Computed values

Task: estimate the rSCAN result for Cd3ZnTe3S (Pmm2) (remark: doubtful: it includes the strain energy of another functional's geometry).
Answer: alloy formation enthalpy from the Pmm2 parent compounds Cd3ZnS4 and Cd3ZnTe4 38.97 meV per atom